Computed values

DFT (r2SCAN) gives KNbO3 (Amm2, orthorhombic) (shear strain of +3.38% between the [001] and [100] directions) a lowest zone-centre optic mode frequency (negative when imaginary) of 156.0 cm⁻¹, an orientationally averaged electronic relative permittivity ε_r,∞ of 4.838 and an isotropically averaged refractive index n(λ → ∞) of 2.200. In experiments on unstrained KNbO3 (Amm2), the electronic permittivity is 4.69 and the refractive index is 2.3.
DFT-PBEsol gives TiAu5 (Cmmm) a lowest zone-centre optic mode frequency (negative when imaginary) of 58.79 cm⁻¹.
DFT-PBEsol predicts that MgTiF6 (Fm-3m, cubic) has a lowest zone-centre optic mode frequency (negative when imaginary) of 11.27 cm⁻¹, an orientationally averaged electronic relative permittivity ε_r,∞ of 2.235, an isotropically averaged refractive index n(λ → ∞) of 1.495 and a Δn (n_e − n_o) of 0.000.
DFT (r2SCAN) predicts that Ru2Ir3Ag (P4/mmm) has a lowest zone-centre optic mode frequency (negative when imaginary) of 72.52 cm⁻¹.
DFT-PBEsol gives Ti3GaN2 (P6_3/mmc, hexagonal) a lowest zone-centre optic mode frequency (negative when imaginary) of 83.25 cm⁻¹, an ab-plane electron-phonon resistivity at 300 K of 61.53 uOhm cm, a c-axis ρ_e-ph at 300 K of 67.62 uOhm cm, an electron-phonon coupling parameter of 0.520 and an electronic MFP λ_e (T = 300 K) of 3.237 nm.
r²SCAN+D4 gives ordered Mg0.5Zn0.5S0.5Se0.5 (P-4m2, tetragonal) (+3% biaxial strain in (001), no Poisson relaxation) a lowest zone-centre optic mode frequency (negative when imaginary) of 60.52 cm⁻¹, an orientationally averaged electronic relative permittivity ε_r,∞ of 4.900, an isotropically averaged refractive index n(λ → ∞) of 2.214 and a Δn (n_e − n_o) of -0.047.
DFT-PBEsol predicts that ordered PtTeSe0.5S0.5 (Pm, monoclinic) (remark: doubtful: it relaxed to a cell whose proportions differ from the given one's by over 8%) has a lowest zone-centre optic mode frequency (negative when imaginary) of 86.90 cm⁻¹, an electron-phonon coupling parameter of 0.281 and an electronic MFP λ_e (T = 300 K) of 9.329 nm.
hybrid DFT (HSE06) gives NaLiTeO4 (I-4, tetragonal) (ε_[110] = +2.4%, uniaxial) a lowest zone-centre optic mode frequency (negative when imaginary) of 142.5 cm⁻¹.